DFT results

When the (100) surface of LaRhGeO (P4/nmm) (4.1 Å film) is calculated with PBEsol (remark: doubtful: the k-points may have missed a band edge, or a crossing of bands), the ionisation energy is 4.32 eV.